| Formula | Space group | System | Functional | Calculated smallest direct gap [eV] | experiment |
|---|---|---|---|---|---|
| Sc2GaAlO6 | Cm | - | mBJ | 4.408 | - |
| beta-SiC | - | +2% biaxial strain in the (111) plane | HSE06@PBE | 5.553 | unstrained SiC (3C, F-43m): smallest direct gap 6.0 eV (298 K) |
| ordered Ba0.75Sr0.25O | Pm-3m | +0.75% shear strain between [110] and [001] | PBE0@PBE | 4.407 | - |
| KPbBr3 | Pm-3m | at 2 GPa | HSEsol | 1.807 | - |